formula  space group  case  method  remark  result
NbAl3 (niobium trialuminide)  I4/mmm, no. 139  (001) slab, outer planes as cut: AlNb/Al2/AlNb/Al2 at depths of 0.0/2.2/4.3/6.5 Å, axes: 3.8 × 3.8 × 8.6 Å  optB88-vdW//rev-vdW-DF2  not checked against measurements  surface energy γ (at mid-range chemical potentials) 2.33 J/m^2
a-InGaZnO (In:Ga:Zn = 3:1:2)  -  In atom (bonded to 5 O; 3.03 Å from the defect) at an O vacancy holding two H (charge +2; as one H on metal and a hydroxyl; the missing O was bonded to 1 In, 1 Ga and 2 Zn; nearest metals Zn at 1.7 Å, Ga at 2.0 Å, Zn at 2.1 Å, In at 3.0 Å and Ga at 3.4 Å)  r2SCAN meta-GGA  such values missed their lab check, which had only other elements; a learned potential made the glass; includes a lasting rearrangement of the glass  C_Q(¹¹⁵In) 393 MHz; asymmetry parameter η of the electric field gradient tensor 0.46
tBuNH2 adsorbed on bare TiN(100)  -  intact molecule, surface coverage 0.86 nm^-2  r2SCAN+rVV10  -  surface deformation energy 0.08 eV; adsorbate strain energy (distortion/interaction analysis) 0.04 eV; adsorbate-slab interaction energy, excluding deformation energies -1.33 eV; nonlocal dispersion component of E_ads -0.42 eV
the reactant complex of the gas-phase addition MoO2Cl2 + CH3OH → MoO(CH3O)(OH)Cl2  -  singlet  ωB97X-D3(BJ)  -  length of the H–O bond that is cleaved in the reaction 0.97 angstrom; MBO of the H–O bond that breaks in the reaction 0.94; Mo–O separation for the bond created by the reaction 2.41 angstrom; Mayer bond index of the Mo-O bond that the reaction creates 0.24; H–O separation for the bond created by the reaction 3.20 angstrom; Mayer bond index of the H-O bond that the reaction creates 0.00
the reaction CH3CC* → CH2CC* + H* on Mo(321)  -  -  optB88-vdW//rev-vdW-DF2  not checked against measurements  ΔE of reaction with adsorbates at infinite separation -0.23 eV
wurtzite GaN  P63mc  B on Ga's site next to a vacancy of Ga, net spin 1 μB at charge +2 and 0 μB at charge +1, in a metastable form at charge +1  HISS  the same atoms are lower as another defect; the spin is unsure; may be a broken-symmetry spin state; such barriers missed their lab check, and real ones can be far lower  Marcus barrier for electron capture in charge state +2 1.70 eV; classical hole capture barrier at charge +1 from the configuration coordinate diagram 0.03 eV; Marcus hole-capture barrier, q = +1 0.03 eV
a-InGaZnO (In:Ga:Zn = 2:1:2)  -  O atom (bonded to 2 In and 2 Zn; 3.59 Å from the defect) at an O vacancy holding two H (charge +2; as one H on metal and a hydroxyl; the missing O was bonded to 3 In and 1 Ga; nearest metals Ga at 1.8 Å, In at 2.3 Å, In at 2.5 Å, In at 2.5 Å and Ga at 3.6 Å)  HSE06 on r2SCAN geometries  such values missed their lab check; a learned potential made the glass; the sign means little, as η is near 1  ¹⁷O C_Q 2.11 MHz
GaAs  F-43m  recoiling As atom, bonded to 4 Ga, 144-atom cell at 0 K, kicked along [0.17 -1 0.01], 48° from pointing at a bonded neighbour, on a line that passes 1.6 Å from the Ga atom 4.4 Å ahead, one trajectory after a recoil of 15.7 eV  r2SCAN molecular dynamics  -  ΔE_pot at 680.5 fs (relative to the pristine crystal) 10.27 eV
polar Pca2₁ orthorhombic ZrO2  -  coherent with the (001) plane of the polar phase at 0% biaxial strain, in its own most stable orientation  r2SCAN+rVV10  not checked against measurements  smallest of the three pseudocubic lattice parameters 5.061 angstrom; intermediate pseudocubic lattice constant 5.083 angstrom; length of the longest pseudocubic cell edge 5.271 angstrom
gaseous BHF  -  name: fluorohydridoboron  r2SCAN-D4//ωB97X-D3(BJ)  -  ionization energy (adiabatic) 8.16 eV
stepped 4H-SiC(000-1) surface with bilayer steps, H-terminated except at the reaction site  -  reaction SiCl4(g) → SiCl3* + Cl* (dissociative adsorption; SiCl3 goes to the C atom and Cl to the Si atom) at an atom of a step's edge and the lower terrace's nearest (bare Si and bare C), slab model with a 2.62 nm² lateral cell  transition-state theory on r2SCAN+rVV10  this method missed its lab check on barriers  log10 of the reaction rate per free site in s⁻¹ from the gas at 1 Torr and 1100 °C 0.5; log10 of the reaction rate per free site in s⁻¹ from the gas at 1 Torr and 1350 °C 0.7; log10 of the reaction rate per free site in s⁻¹ from the gas at 1 Torr and 1600 °C 0.8; log10[k(1100 °C)/s⁻¹], starting from the adsorbed state 9.5
wurtzite GaN containing 8.33 at.% gadolinium relative to total cations  -  (0001) film, εxx = εyy = -1%, single SQS cell (Ga44Gd4N48)  DFT (PBEsol)  the same calculation in r2SCAN+rVV10 missed its lab check  high-frequency relative permittivity ε∞ perpendicular to c 6.07; ion-clamped dielectric constant parallel to c 6.31
AlN(0001) with NH2 and NH3 coadsorbed in a 3:1 ratio and occupying all top-layer Al sites  -  band of the N-H stretch of hydrogen-bonded NH3 bonded to Al (the higher in wavenumber of 2 such; 3 modes per cell), computational cell 1.0 nm² in area  r2SCAN+rVV10  the slab has an unscreened polarization field; rough for a hydrogen-bonded group  anharmonic frequency (Morse estimate) 3012 cm-1
surface reaction Ru(CO)4_ads → Ru(CO)3_ads + CO_ads on Ru(0001) with an O precoverage of 7.9 × 10¹⁴ atoms/cm²  -  slab area 1.02 × 10⁻¹⁴ cm² per cell  rev-vdW-DF2  this method missed its lab check on clean surfaces' barriers  Ea from the adsorbed reactant 0.18 eV; ETS − E(separately adsorbed products) 0.25 eV; transition-state energy relative to the gas-phase reactant -2.56 eV
a-InGaZnO4  -  O atom (neighbours Ga at 1.88 Å (which has 4 O), Zn at 2.04 Å (4 O), In at 2.11 Å (5 O), Zn at 2.37 Å (4 O); 2.05 Å from the defect) at an O vacancy (charge +2; the missing O was bonded to 2 In and 2 Zn; nearest metals Zn at 2.1 Å, In at 2.3 Å, In at 2.4 Å, Zn at 2.6 Å and Ga at 3.2 Å)  LAK with a full core hole on r2SCAN geometries  such values missed their lab check; a learned potential made the glass  O K-edge XAS onset shift vs. the same atom in the defect-free structure -0.24 eV; O K-edge XAS centroid shift vs. the same atom in the defect-free structure -0.40 eV
silicon (space group Fd-3m) with a substitutional nitrogen concentration of 1.5×10²¹ atoms/cm³ (3.12 at.%)  -  without spin-orbit coupling, r2SCAN cell size and shape kept as before doping, periodically spaced neutral dopants, local point group 3m  TASK on r2SCAN geometries  not checked against measurements; another form is close in energy, and other methods may prefer it  atom-projected weight of N at the conduction band edge EC 6.2 %; conduction band edge spin splitting (minority minus majority) -0.307 eV
HfSiO4  I41/amd  Si on Hf's site, charge +2, spin 1, about C1 symmetry, nucleus: Si with 5 O at 1.70 to 1.91 Å and 1 Si at 2.52 Å, part of the defect, 2.68 Å from the atom with the most spin  PBEsol on HSE06 geometries  a lower, rearranged state exists; the isotropic part lacks core polarization  isotropic hyperfine constant a(²⁹Si) 1.85 MHz; b(²⁹Si) (A∥ = a + 2b) -0.12 MHz
Y2Rh3Ge  R-3m, no. 166  (10-10) single crystal, in-plane transport perpendicular to [-12-10], fully diffuse surface scattering (p = 0)  r2SCAN + a Boltzmann size-effect model  not checked against measurements; its bulk resistivity comes from a calculation that missed its lab check  film resistivity ρ at t = 5 nm, T = 295 K 22.2 micro-ohm cm; film resistivity ρ at t = 10 nm, T = 295 K 19.2 micro-ohm cm; film resistivity ρ at t = 20 nm, T = 295 K 17.7 micro-ohm cm
H interstitial in amorphous Ga2O3  -  -  HISS  a learned potential made the glass; the activation energy is too high, to judge by measurements  standard deviation among samples of the long-range migration barrier measured from the deepest site, charge +1 0.15 eV
reaction Co(Cp)* → Co* + (Cp)* on Al/Co-terminated CoAl(110)  -  -  harmonic transition-state theory on RPBE//rev-vdW-DF2  may include the slab's own magnetism; a much lower path may exist; DFT didn't follow the whole path  lg(k_fwd/s⁻¹) at 200 °C -4.1; lg(k_fwd/s⁻¹) at 300 °C -1.2; lg(k_fwd/s⁻¹) at 400 °C 0.8
gas-phase abstraction Ru(CH3)Cp(CO)2 + H → Ru(CH2)Cp(CO)2 + H2  -  -  r2SCAN-D4//ωB97X-D3(BJ)  the same calculation in ωB97M-V missed its lab check on transition metals' reaction enthalpies  reaction enthalpy ΔHr (298 K) -31.8 kJ mol⁻¹
the reactant complex of the gas-phase reaction SiCl3(CH2CH2CH3) + Si(O)(OSiH3)3 → SiCl3(CHCH2CH3) + Si(OH)(OSiH3)3  -  doublet; second reactant: a molecular model of a non-bridging oxygen, which is an Si-O radical; surface modeled: silica  PW6B95-D3(BJ)//ωB97X-D3(BJ)  not checked against measurements  H_rel (298 K, separated reactants as zero) -31.7 kJ mol⁻¹
gaseous Ge(OH)(acac)  -  name: (acetylacetonato)(hydroxo)germanium  ωB97M-V without VV10//ωB97X-D3(BJ)  not checked against measurements  static electronic polarizability (αxx + αyy + αzz)/3 15.8 Å³
an adlayer of CN on Si-terminated TiSi(210) (axes b < c < a)  -  0.97 nm² cell  RPBE//rev-vdW-DF2  not checked against measurements; lies above a mixture of thinner and denser layers in rev-vdW-DF2  coverage-dependent average formation energy per adsorbate, θ = 10.3 nm⁻², relative to CH4, NH3 and H2 in the gas phase 3.46 eV
Hf0.5Zr0.5O2:Ni (9.38 cat%) in the monoclinic P21/c phase with compensating V_O on 4.69% of sites  -  cell and ions relaxed to zero stress, single Zr15Hf14Ni3O61 SQS cell  HSE06 hybrid DFT  not checked against measurements  theoretical VBM–CBM gap (counting any defect levels) 4.36 eV
monoclinic hafnium oxide  -  gold at an interstitial site (Au_i), charge +2, spin 1/2, about Ci symmetry, nucleus: Au with 4 O at 2.09 to 2.10 Å and 2 Hf at 2.61 Å, part of the defect and with the most spin  PBEsol on HSE06 geometries  this charge is never the stable one  net unpaired spin inside the atomic Voronoi polyhedron 0.416 electrons
hexafluorobutadiene adsorbed on hydroxylated bixbyite Y2O3(111), with 3.1 bridging OH per nm²  -  intact molecule, surface coverage 0.52 nm^-2  ωB97M-V//r2SCAN+rVV10  not checked against measurements; at best metastable, as a reacted form is lower in r2SCAN+rVV10  Ead (negative values indicate attraction to the surface) -2.24 eV
aniline adsorbed on bare RuAl(110)  -  intact molecule, surface coverage 1.00 nm^-2  rev-vdW-DF2  the same calculation in r2SCAN+rVV10 missed its lab check  Ead (negative values indicate attraction to the surface) -2.15 eV
O at the Σ5 (210)[001] symmetric tilt grain boundary in fcc Cu  -  most stable interstitial site, one solute atom per 0.86 nm²  r2SCAN meta-GGA  this method missed its lab check  E_seg relative to an interstitial site in bulk Cu (negative if bound) -1.14 eV
interstitial Si in the subsurface of Al-terminated Al3Ta(110)  -  areal silicon concentration 1.4 nm⁻², lowest-energy configuration with the atom 2.15–5 Å below the surface  RPBE on rescaled rev-vdW-DF2 geometries  the same calculation in rev-vdW-DF2 missed its lab check on pure metals; metastable, as a structure with a displaced host atom lies over 1 eV lower  absorption energy (Si taken from solid Si, negative if exothermic) 3.22 eV
Sn-substituted wurtzite Zn0.67Mg0.33O (cation-site fraction 2.08%) with compensating cation vacancies (cation-site fraction 2.08%)  -  cell and ions relaxed to zero stress, single Zn30Mg16SnO48 SQS cell  HSE06 hybrid DFT  the same calculation in r2SCAN+rVV10 missed its lab check  high-frequency relative permittivity ε∞ perpendicular to c 3.32; ion-clamped dielectric constant parallel to c 3.40
one Ca atom on free-standing graphene with a six-atom hole (one ring) whose 6 rim atoms each carry one H  -  -  rev-vdW-DF2 on r2SCAN+rVV10 geometries  the same calculation in r2SCAN+rVV10 missed its lab check  maximum binding energy over all sites, relative to the free atom (positive = bound) 1.06 eV; saddle-point energy for passing through, measured from the free-atom limit 0.46 eV; relative energy of the deepest site (zero: adatom on pristine sheet) -0.14 eV; energy of the penetration transition state referenced to the adatom on the pristine sheet 1.37 eV